Calculated properties

Q: What does r2SCAN give for TaMn7Si8 (space group R3)?
A: The crystallographic density D<sub>x</sub> is 6.75 g/cc, the formation energy with respect to competing phases is 90 meV atom⁻¹, the energy of cohesion is 4.52 eV per atom and the DOS at E<sub>F</sub> is 0.53 per eV per atom.

Task: estimate the r2SCAN result for Be<sub>2</sub>LuSi<sub>2</sub>Zr (space group P-3m1, trigonal).
Answer: crystallographic density D<sub>x</sub> 6.15 g/cc, formation energy with respect to competing phases 7 meV atom⁻¹, energy of cohesion 5.21 eV per atom and DOS at E<sub>F</sub> 0.28 per eV per atom

Task: estimate the r²SCAN+U result for Ruddlesden-Popper BaFe<sub>2</sub>La<sub>2</sub>O<sub>7</sub>.
Answer: crystallographic density D<sub>x</sub> 6.57 g/cc and formation energy with respect to competing phases -15 meV atom⁻¹

Q: What does PBEsol give for Dy5Lu3Ir2In2 (space group F-43m)?
A: The crystallographic density D<sub>x</sub> is 10.89 g/cc, the formation energy with respect to competing phases is 7 meV atom⁻¹ and the DOS at E<sub>F</sub> is 0.53 per eV per atom.

Task: estimate the r2SCAN result for CaIrO3 (space group Pnma).
Answer: crystallographic density D<sub>x</sub> 8.07 g/cc, formation energy with respect to competing phases 72 meV atom⁻¹ and energy of cohesion 5.37 eV per atom

Q: What does r2SCAN give for Si6C6H7 (space group Cm)?
A: The crystallographic density D<sub>x</sub> is 2.00 g/cc, the formation energy with respect to competing phases is 47 meV atom⁻¹ and the energy of cohesion is 4.94 eV per atom.

Task: estimate the r2SCAN result for AlB<sub>2</sub>LuO<sub>6</sub> (space group R-3, rhombohedral).
Answer: crystallographic density D<sub>x</sub> 5.58 g/cc, formation energy with respect to competing phases 8 meV atom⁻¹ and energy of cohesion 6.85 eV per atom

Task: estimate the r²SCAN+rVV10 result for Ba<sub>5</sub>F<sub>12</sub>Rb<sub>2</sub> (space group R-3m, rhombohedral).
Answer: crystallographic density D<sub>x</sub> 4.59 g/cc, formation energy with respect to competing phases 40 meV atom⁻¹ and energy of cohesion 5.14 eV per atom